DFT results

SnTaSe2 (P-6m2, No. 187), uniaxial [1-100] strain of -2.25%, laterally clamped; hybrid DFT (HSE06); density of states within about 0.2 eV of the Fermi level: 0.296 states/eV per atom; mean Fermi velocity: 5.745 10⁵ m/s; energy relative to the unstrained cell: 5.895 meV/atom; uniaxial stress, positive in tension: -3.670 GPa
Au3SF2 (Immm), +2.4% uniaxial strain along [100]; vdW-DF2; density of states within about 0.2 eV of the Fermi level: 0.299 states/eV per atom; energy relative to the unstrained cell: 1.389 meV/atom; uniaxial stress, positive in tension: 0.982 GPa